Calculated properties

- ordered PtS₀.₇₅Se₁.₂₅, substitutional nitrogen on the selenium site (site 4 of 5) in a sheet, 20% N-doped: DFT (PBEsol) calculated largest E_g near the Fermi energy 0.532 eV, calculated highest occupied to lowest unoccupied eigenvalue gap 0.000 eV